Task: estimate the r²SCAN+rVV10 result for La₂Zn₃Cl₁₂ [C2/c].
Answer: density 3.50 g/cm³, energy above competing phases 57 meV/atom and cohesive energy 3.77 eV/atom

Task: estimate the r2SCAN result for CsNi₁₂CuZn₉As₂ [P4/mmm].
Answer: density 8.00 g/cm³, cohesive energy 3.43 eV/atom and states at Fermi level 0.404 per eV per atom

When Mg2Ge (Fm-3m) is measured, the density is 3.09 g/cm³ (298 K).
Task: estimate the r2SCAN result for anticotunnite Mg₂Ge.
Answer: density 3.37 g/cm³, energy above competing phases 93 meV/atom, cohesive energy 2.69 eV/atom and states at Fermi level 0.11 per eV per atom

Q: What does r2SCAN give for Sr₃PtTi₂O₉ [C2/m]?
A: The density is 6.42 g/cm³, the energy above competing phases is -3 meV/atom and the cohesive energy is 5.95 eV/atom.

Q: What does r2SCAN give for K₂SrTeI₂ [Ibam]?
A: The density is 3.62 g/cm³, the energy above competing phases is 44 meV/atom and the cohesive energy is 3.15 eV/atom.

Task: estimate the r2SCAN result for Ga₂Th₂O₇ [Fd3̄m].
Answer: density 8.49 g/cm³, energy above competing phases 265 meV/atom and cohesive energy 6.34 eV/atom

Q: What does r²SCANh give for Cu16CdGa15Se16S15I [P1]?
A: The density is 5.10 g/cm³ and the energy above competing phases is 25 meV/atom.

Q: What does r²SCAN+rVV10 give for BaRuGeO [P4/nmm]?
A: The density is 7.15 g/cm³, the energy above competing phases is 73 meV/atom, the cohesive energy is 5.44 eV/atom and the states at Fermi level is 0.21 per eV per atom.